Simulation summary

With rigid-ion Morse (force field), we obtain for a (100)-oriented GeSiO4 surface in C2/m (film thickness 13.1 Å) a surface energy σ of 1.46 J m-2.
With PBE, we obtain for a (010)-oriented YbZrSi2 surface in Amm2 (film thickness 4.1 Å) (remark: doubtful) a surface energy σ of 1.49 J m-2.
With rev-vdW-DF2, we obtain for a (10-10)-oriented Os surface in P6_3/mmc (film thickness 14.2 Å) (remark: doubtful: it includes the strain energy of another functional's geometry) a surface energy σ of 4.08 J m-2.
Calculations on the (100) surface of CoCu in C2/m (12.3 Å film) with MEAM (force field) yield a surface energy σ of 1.41 J m-2.
Calculations on the (0001) surface of β-Ge3N4 in P63/m (7.7 Å film) with PBEsol yield a surface energy σ of 2.17 J m-2.
With PET-OMAD-S (machine-learned potential), we obtain for a (11-20)-oriented Ga2NP surface in P3m1 (film thickness 3.5 Å) a surface energy σ of 0.41 J m-2.
Calculations on a (11-20)-oriented CdHgZnSe3 surface in P3m1 (film thickness 6.3 Å) with PW91 (remark: doubtful: it includes the strain energy of another functional's geometry) yield a surface energy σ of 0.22 J m-2.
Calculations on the (11-20) surface of WMoN2 in P3m1 (7.3 Å film) with PBE (remark: doubtful: it includes the strain energy of another functional's geometry) yield a surface energy σ of 1.24 J m-2.